## bare, unpassivated (001) surface of the monoclinic polymorph of HfO2, C atom (bonded to 3 H and C, and to Hf of the surface; one of 2 alike) of intact adsorbed ZnEt2, coverage 0.95 per nm²
r2SCAN on r2SCAN+rVV10 geometries results
remark: the surface is metastable, as it has a lower form
net Bader charge of the carbon atom in the ground state: 0.04 e
Bader charge of C with the core hole (hole charge included): -1.05 e
gain in QTAIM electron population of the adsorbate due to the core hole (exaggerates the charge transfer): 0.17

## bare GaN(10-10), C atom (in C6H16NSi; bonded to 3 H and C; C-C 1.54 Å; one of 3 alike) of reacted SiH3(NiPr2) (split into C6H16NSi (on Ga and N) and H (on Ga)), coverage 1.01 per nm²
r2SCAN on r2SCAN+rVV10 geometries results
remark: other products may be lower
net Bader charge of the carbon atom in the ground state: -0.01 e
Bader charge of C with the core hole (hole charge included): -1.10 e
gain in QTAIM electron population of the adsorbate due to the core hole (exaggerates the charge transfer): 0.18
initial-state ΔBE(C 1s) range across like atoms (max − min): 0.09 eV

## clean (101) face of TiO2 in the anatase structure, C atom (bonded to O and Co; one of 2 alike) of intact adsorbed CoCp(CO)2, coverage 0.86 per nm²
r2SCAN on r2SCAN+rVV10 geometries results
net Bader charge of the carbon atom in the ground state: 0.99 e
initial-state ΔBE(C 1s) range across like atoms (max − min): 0.24 eV

## fluorinated wurtzite ZnO(0001), with 5.6 bridging F per nm², C atom (in C2H3O2; bonded to 3 H and C) of reacted acetic acid (split into C2H3O2 (on Zn) and H (on F)), coverage 0.92 per nm²
r2SCAN on r2SCAN+rVV10 geometries results
remark: the slab has an unscreened polarization field; other products may be lower
net Bader charge of the carbon atom in the ground state: -0.02 e
Bader charge of C with the core hole (hole charge included): -1.11 e
gain in QTAIM electron population of the adsorbate due to the core hole (exaggerates the charge transfer): 0.16

## bare Cu(111), C atom (bonded to 3 C and As) of intact adsorbed AsH2(tBu), coverage 1.14 per nm²
r2SCAN on r2SCAN+rVV10 geometries results
remark: the hole is probably overscreened in this small cell
Bader charge of C with the core hole (hole charge included): -1.06 e
gain in QTAIM electron population of the adsorbate due to the core hole (exaggerates the charge transfer): 0.59

## bare In0.5Ga0.5As (110) substrate, C atom (bonded to H and 2 C; one of 5 alike) of intact adsorbed aniline, coverage 0.69 per nm²
r2SCAN on r2SCAN+rVV10 geometries results
remark: the alloy is an ordered stand-in
net Bader charge of the carbon atom in the ground state: -0.12 e
Bader charge of C with the core hole (hole charge included): -1.29 e
gain in QTAIM electron population of the adsorbate due to the core hole (exaggerates the charge transfer): 0.23
initial-state ΔBE(C 1s) range across like atoms (max − min): 0.23 eV

## monoclinic ZrO2, pair made of a carbon substitutional on oxygen and an aluminum substitutional on zirconium (C_O–Al_Zr), charge +3, on the O site with 3 Zr at 2.05 to 2.16 Å, atom: C with 2 O at 1.27 to 1.32 Å and 1 Al at 1.94 Å, part of the defect
r²SCAN results
net Bader charge on C in the ground state: 1.05 e

## dried amorphous SiO2 substrate with exposed, strained silicon sites and 1.4 × 10¹⁴ free OH groups per cm², C atom (bonded to 3 H and N; one of 8 alike) of intact adsorbed Zr(NMe2)4, coverage 0.69 per nm²
r2SCAN on r2SCAN+rVV10 geometries results
remark: one small patch, and a learned potential made the glass; the surface is metastable, as it has a lower form
net Bader charge of the carbon atom in the ground state: 0.31 e
Bader charge of C with the core hole (hole charge included): -0.80 e
gain in QTAIM electron population of the adsorbate due to the core hole (exaggerates the charge transfer): 0.11
initial-state ΔBE(C 1s) range across like atoms (max − min): 0.83 eV

## hydroxylated α-Al2O3(0001), with 15.3 bridging OH per nm², C atom (in a molecule with no bond to the surface; bonded to 3 H and Si; one of 3 alike) of intact adsorbed SiMe3(NEt2), coverage 0.73 per nm²
r2SCAN on r2SCAN+rVV10 geometries results
net Bader charge of the carbon atom in the ground state: -0.66 e
Bader charge of C with the core hole (hole charge included): -1.38 e
gain in QTAIM electron population of the adsorbate due to the core hole (exaggerates the charge transfer): 0.06
initial-state ΔBE(C 1s) range across like atoms (max − min): 0.24 eV

## bare Pt(111) surface, C atom (in C2H5; bonded to 2 H and C, and to Pt of the surface; one of 2 alike) of reacted AlEt3 (split into C2H5Al (on Pt) and 2 × C2H5 (on Pt)), coverage 0.94 per nm²
r2SCAN on r2SCAN+rVV10 geometries results
remark: other products may be lower
net Bader charge of the carbon atom in the ground state: -0.04 e
Bader charge of C with the core hole (hole charge included): -1.03 e
gain in QTAIM electron population of the adsorbate due to the core hole (exaggerates the charge transfer): 0.82

## bare Ge(100), with buckled dimers (p(2×2)), C atom (bonded to H, 2 C and Hf; one of 5 alike) of intact adsorbed HfCp(NMe2)3, coverage 0.78 per nm²
r2SCAN on r2SCAN+rVV10 geometries results
remark: partly dissociated, with a bond stretched by over 18%; less sure, as electrons probably drifted into a level that the hole pulls down
Bader charge of C with the core hole (hole charge included): -1.30 e
gain in QTAIM electron population of the adsorbate due to the core hole (exaggerates the charge transfer): 0.34

## bare Ta(110) surface, C atom (in C8H10O2Ru; bonded to 3 H and C; one of 2 alike) of the adsorbed product of the step Ru(dmbd)(CO)3 → Ru(dmbd)(CO)2* + CO* (dmbd = 2,3-dimethylbutadiene), coverage 0.81 per nm²
r2SCAN on r2SCAN+rVV10 geometries results
remark: the product may have lower forms
net Bader charge of the carbon atom in the ground state: 0.02 e
initial-state ΔBE(C 1s) range across like atoms (max − min): 0.15 eV

## bare Al(111), C atom (in C12H10Co2O6; bonded to H, C and 2 Co) of reacted dicobalt hexacarbonyl tert-butylacetylene (rearranged), coverage 0.91 per nm²
r2SCAN on r2SCAN+rVV10 geometries results
remark: other products may be lower; a charge-transfer final state, so the main line may lie higher
Bader charge of C with the core hole (hole charge included): -1.27 e
gain in QTAIM electron population of the adsorbate due to the core hole (exaggerates the charge transfer): 0.82

## non-passivated (11-20) surface of 4H-SiC, surface C atom (bonded to 3 Si, and to C of the adsorbate; level with the adsorbate-free surface's top heavy atom) beside reacted acetic acid (split into C2H3O2 (on C and Si) and H (on C)), coverage 0.93 per nm²
r2SCAN on r2SCAN+rVV10 geometries results
remark: other products may be lower
net Bader charge of the carbon atom in the ground state: -2.05 e
Bader charge of C with the core hole (hole charge included): -1.98 e

## bare Rh(111) surface, C atom (in C2H6N; bonded to 3 H and N; one of 2 alike) of the adsorbed product of the step SiMe3* → SiMe2* + Me* (earlier: SiMe3(NMe2) dissociates at its bond to NMe2), coverage 1.01 per nm²
r2SCAN on r2SCAN+rVV10 geometries results
remark: the product may have lower forms
net Bader charge of the carbon atom in the ground state: 0.32 e
Bader charge of C with the core hole (hole charge included): -0.77 e
gain in QTAIM electron population of the adsorbate due to the core hole (exaggerates the charge transfer): 0.63

## bare MgO (100) substrate, C atom (in CH3; bonded to 3 H, and to Mg of the surface) of the adsorbed product of the step AlMe3 → AlMe2* + Me*, coverage 0.71 per nm²
r2SCAN on r2SCAN+rVV10 geometries results
remark: the product may have lower forms
net Bader charge of the carbon atom in the ground state: -0.49 e
Bader charge of C with the core hole (hole charge included): -1.23 e
gain in QTAIM electron population of the adsorbate due to the core hole (exaggerates the charge transfer): 0.15

## clean cubic TaN(100) in a distorted geometry, C atom (bonded to 3 H and C; one of 4 alike) of intact adsorbed Zr(NEtMe)4, coverage 0.65 per nm²
r2SCAN on r2SCAN+rVV10 geometries results
remark: the thin slab distorts; the surface is metastable, as it has a lower form; the hole is probably overscreened in this small cell; a charge-transfer final state, so the main line may lie higher
Bader charge of C with the core hole (hole charge included): -1.18 e
gain in QTAIM electron population of the adsorbate due to the core hole (exaggerates the charge transfer): 0.83

## clean β-Si3N4(0001) surface, C atom (bonded to 2 H and 2 C; C-C 1.49 to 1.53 Å) of intact adsorbed Ru(EtCp)2, coverage 0.67 per nm²
r2SCAN on r2SCAN+rVV10 geometries results
remark: the surface is metastable, as it has a lower form; partly dissociated, with a bond stretched by over 18%
net Bader charge of the carbon atom in the ground state: 0.05 e
Bader charge of C with the core hole (hole charge included): -1.11 e
gain in QTAIM electron population of the adsorbate due to the core hole (exaggerates the charge transfer): 0.22

## amorphous InGaZnO4 with 6.9 OH per nm², C atom (in C6H17HfN2O; bonded to 3 H and C; one of 2 alike) of the adsorbed product of the step O-Hf(NEtMe)3* + H2O → O-Hf(NEtMe)2(OH)* + HNEtMe (earlier: Hf(NEtMe)4 binds at O-H and loses NEtMe as HNEtMe), coverage 0.86 per nm²
r2SCAN on r2SCAN+rVV10 geometries results
remark: one small patch, and a learned potential made the glass; the surface is metastable, as it has a lower form; the product may have lower forms
net Bader charge of the carbon atom in the ground state: 0.01 e
Bader charge of C with the core hole (hole charge included): -1.07 e
gain in QTAIM electron population of the adsorbate due to the core hole (exaggerates the charge transfer): 0.10
initial-state ΔBE(C 1s) range across like atoms (max − min): 0.20 eV

## amorphous Si2N2O with 1.7 NH2, 3.4 OH and 3.4 NH per nm², C atom (in CF2; bonded to 2 F, and to N and Si of the surface) of reacted CF2 (inserted into a surface Si-N bond), coverage 0.85 per nm²
r2SCAN on r2SCAN+rVV10 geometries results
remark: one small patch, and a learned potential made the glass; the surface is metastable, as it has a lower form; other products may be lower
net Bader charge of the carbon atom in the ground state: 0.96 e
Bader charge of C with the core hole (hole charge included): 0.25 e
gain in QTAIM electron population of the adsorbate due to the core hole (exaggerates the charge transfer): 0.96

## bare zinc-blende ZnS(110), C atom (bonded to H and 2 C; one of 3 alike) of intact adsorbed pyridine, coverage 0.82 per nm²
r2SCAN on r2SCAN+rVV10 geometries results
remark: less sure, as electrons probably drifted into a level that the hole pulls down
Bader charge of C with the core hole (hole charge included): -1.24 e
gain in QTAIM electron population of the adsorbate due to the core hole (exaggerates the charge transfer): 0.21

## bare Cu2O (111) substrate, C atom (in C6H16NSi; bonded to H, N and 2 C; one of 2 alike) of reacted SiH3(NiPr2) (split into C6H16NSi (on Cu and O) and H (on Cu)), coverage 0.81 per nm²
r2SCAN on r2SCAN+rVV10 geometries results
remark: another termination may be more stable; the surface is metastable, as it has a lower form; includes a rearrangement of the slab; other products may be lower; less sure, as electrons probably drifted into a level that the hole pulls down
Bader charge of C with the core hole (hole charge included): -0.75 e
gain in QTAIM electron population of the adsorbate due to the core hole (exaggerates the charge transfer): 0.20

## AlN(10-10) slab with each top Al terminated by a single NH2 and each top N by a single H, C atom (bonded to 3 H and Al; C-Al 1.97 Å) of intact adsorbed AlMe3, coverage 1.08 per nm²
r2SCAN on r2SCAN+rVV10 geometries results
net Bader charge of the carbon atom in the ground state: -0.70 e
Bader charge of C with the core hole (hole charge included): -1.35 e
gain in QTAIM electron population of the adsorbate due to the core hole (exaggerates the charge transfer): 0.08

## Ru(0001), with a quarter layer of O in hcp hollows (2×2), C atom (bonded to 2 H, N and C) of intact adsorbed (3-aminopropyl)triethoxysilane, coverage 0.57 per nm²
r2SCAN on r2SCAN+rVV10 geometries results
net Bader charge of the carbon atom in the ground state: 0.32 e
Bader charge of C with the core hole (hole charge included): -0.77 e
gain in QTAIM electron population of the adsorbate due to the core hole (exaggerates the charge transfer): 0.36

## Si(110) with a full monolayer of H, one bound to each top Si atom, C atom (in C5H3F6O2; bonded to H, O and 2 C) of reacted hexafluoroacetylacetone (enol) (turned into C5H3F6O2 (with H from the slab, on Si)), coverage 0.80 per nm²
r2SCAN on r2SCAN+rVV10 geometries results
remark: other products may be lower
net Bader charge of the carbon atom in the ground state: 0.56 e
Bader charge of C with the core hole (hole charge included): -0.53 e
gain in QTAIM electron population of the adsorbate due to the core hole (exaggerates the charge transfer): 0.16

## p(2×2)-O/Ir(111) (0.25 ML, fcc hollow), C atom (bonded to 3 H and C; one of 3 alike) of intact adsorbed tBuOH, coverage 0.98 per nm²
r2SCAN on r2SCAN+rVV10 geometries results
net Bader charge of the carbon atom in the ground state: 0.01 e
initial-state ΔBE(C 1s) range across like atoms (max − min): 0.25 eV